Fe3Ni (C2/m, #12) by GGA-PBEsol → mean bond length at the Fe site for 12-fold coordination 2.489 Å